TASK on r2SCAN geometries run on bulk ZnO (P63mc) in which yttrium occupies 6.25% of the zinc positions (impurity density 2.6×10²¹ cm⁻³), periodic dopants in the neutral charge state, lattice vectors of the r2SCAN-relaxed undoped host, spin-orbit effects omitted (remark: not checked against measurements) finished: Fermi level position above the conduction band edge of the undoped host in the rigid-band approximation (RBA) at the same electron count = 1.711 eV, g(EF) of the undoped host in the rigid-band model at equal electron concentration = 3.2e+21 per eV per cm³
HSE06 on r2SCAN geometries run on P6_3mc ZnO with a substitutional H_O concentration of 8.8×10²⁰ cm⁻³ (2.08% of O sites), regular array of uncharged dopant atoms, r2SCAN-optimized cell of the undoped host, site point group 3m, spin-orbit effects omitted (remark: not checked against measurements; another form is close in energy, and other methods may prefer it) finished: Fermi level position above the CBM = 0.885 eV
DFT-r2SCAN run on Si₃Ge in the P-4m2 structure with 6.25% substitution of Ge by P (dopant density 7.5×10²⁰ cm⁻³), ordered alloy, periodically repeated neutral dopants, lattice constants fixed at the undoped r2SCAN values, no SOC (remark: not checked against measurements; the sampled k-points may miss some valleys) finished: Fermi level position above the CBM = 0.406 eV
LAK on r2SCAN geometries run on F-43m GaAs host with tellurium incorporated at 1.56% of the arsenic lattice positions (3.4×10²⁰ cm⁻³), periodic dopants in the neutral charge state, lattice vectors of the r2SCAN-relaxed undoped host, spin-orbit effects omitted (remark: not checked against measurements; the sampled k-points may miss some valleys) finished: EF relative to the CB edge (undoped host, equal number of excess electrons, jellium countercharge) = 0.479 eV
TASK on r2SCAN geometries run on Zr-substituted R3m InGaZnO₄ (Ga-site fraction 4%, dopant density 4.9×10²⁰ cm⁻³), crystal with separate Ga and Zn layers, neutral dopants in a periodic supercell, undoped r2SCAN lattice parameters, without SOC (remark: not checked against measurements) finished: Fermi level position above the CBM = 0.703 eV
HSE06 on r2SCAN geometries run on bulk ZnO (P63mc) in which hydrogen occupies 6.25% of the oxygen positions (impurity density 2.6×10²¹ cm⁻³), regular array of uncharged dopant atoms, r2SCAN-optimized cell of the undoped host, site point group 3m, spin-orbit effects omitted (remark: not checked against measurements; another form is close in energy, and other methods may prefer it; the Fermi level is uncertain) finished: Fermi level position above the CBM = 1.170 eV
TASK on r2SCAN geometries run on 4.5×10²⁰ cm⁻³ N-doped SiC (polytype 3C, F-43m, C-site dopant fraction 0.926%), periodic dopants in the neutral charge state, lattice vectors of the r2SCAN-relaxed undoped host, spin-orbit effects omitted (remark: not checked against measurements) finished: Fermi level position above the conduction band edge of the undoped host in the rigid-band approximation (RBA) at the same electron count = 0.324 eV, g(EF) of the undoped host in the rigid-band model at equal electron concentration = 2.2e+21 per eV per cm³
DFT-r2SCAN run on bulk ZnO (P63mc) in which aluminum occupies 2.78% of the zinc positions (impurity density 1.2×10²¹ cm⁻³), periodic dopants in the neutral charge state, lattice vectors of the r2SCAN-relaxed undoped host, spin-orbit effects omitted (remark: not checked against measurements) finished: Fermi level position above the CBM = 1.205 eV
DFT-r2SCAN run on 3C-SiC (F-43m) with Te on 0.926% of the C sites (4.5×10²⁰ cm⁻³), periodic array of neutral dopants, at the undoped r2SCAN lattice, no spin-orbit coupling (remark: not checked against measurements) finished: EF relative to the CB edge (undoped host, equal number of excess electrons, jellium countercharge) = 0.468 eV
TASK on r2SCAN geometries run on Hf-substituted R3m InGaZnO₄ (In-site fraction 6.25%, dopant density 7.7×10²⁰ cm⁻³), crystal with Ga and Zn in separate layers, periodic array of neutral dopants, at the undoped r2SCAN lattice, site symmetry 3m, no spin-orbit coupling (remark: not checked against measurements; another form is close in energy, and other methods may prefer it) finished: Fermi level position above the CBM = 0.902 eV
DFT-r2SCAN run on cubic SiC (3C, F-43m) with 3.12% of the silicon atoms replaced by bismuth (1.5×10²¹ cm⁻³), periodic dopants in the neutral charge state, lattice vectors of the r2SCAN-relaxed undoped host, spin-orbit effects omitted (remark: not checked against measurements) finished: EF relative to the CB edge (undoped host, equal number of excess electrons, jellium countercharge) = 0.644 eV
LAK on r2SCAN geometries run on GaN (P63mc) with Se on 2.08% of the N sites (9.2×10²⁰ cm⁻³), periodic array of neutral dopants, at the undoped r2SCAN lattice, no spin-orbit coupling (remark: not checked against measurements) finished: Fermi level position above the conduction band edge of the undoped host in the rigid-band approximation (RBA) at the same electron count = 1.134 eV, g(EF) of the undoped host in the rigid-band model at equal electron concentration = 1.7e+21 per eV per cm³
LAK on r2SCAN geometries run on Si3Ge (P-4m2) with Bi on 4.17% of the Si sites (1.5×10²¹ cm⁻³), ordered alloy, periodic array of neutral dopants, site beside 2 Si and 2 Ge, at the undoped r2SCAN lattice, site symmetry mm2, no spin-orbit coupling (remark: not checked against measurements; another form is close in energy, and other methods may prefer it) finished: Fermi level position above the conduction band edge of the undoped host in the rigid-band approximation (RBA) at the same electron count = 0.499 eV, g(EF) of the undoped host in the rigid-band model at equal electron concentration = 7.3e+21 per eV per cm³
DFT-r2SCAN run on R3m-phase InGaZnO₄ doped on the Ga site at Sn/(Sn + Ga) = 25 at.% (3.1×10²¹ Sn atoms/cm³), crystal with separate Ga and Zn layers, neutral dopants in a periodic supercell, undoped r2SCAN lattice parameters, without SOC (remark: not checked against measurements) finished: EF relative to the CB edge (undoped host, equal number of excess electrons, jellium countercharge) = 1.997 eV
DFT-r2SCAN run on F-43m InAs host with tin incorporated at 3.7% of the indium lattice positions (6.6×10²⁰ cm⁻³), periodic doping, neutral charge state, lattice vectors held at pristine r2SCAN+rVV10 values, SOC off (remark: not checked against measurements) finished: Fermi level position above the conduction band edge of the undoped host in the rigid-band approximation (RBA) at the same electron count = 1.344 eV, g(EF) of the undoped host in the rigid-band model at equal electron concentration = 3.5e+21 per eV per cm³
DFT-r2SCAN run on cubic SiC (3C, F-43m) with 6.25% of the silicon atoms replaced by tellurium (3.0×10²¹ cm⁻³), periodic dopants in the neutral charge state, lattice vectors of the r2SCAN-relaxed undoped host, spin-orbit effects omitted (remark: not checked against measurements) finished: EF relative to the CB edge (undoped host, equal number of excess electrons, jellium countercharge) = 1.413 eV